MACE-MPA-0 (machine-learned potential) run on RuCo (Pm-3m) finished: relative energy E_rel vs. the CuPt-type polymorph = 128.8 meV per atom